{"compound": "BaPdTe2", "space_group": "I-4m2", "method": "r²SCAN", "calculated energy band gap [eV]": 0.0}
{"compound": "potassium azide", "space_group": "R-3m", "method": "mBJ", "conduction-band effective mass [m_e]": 1.80}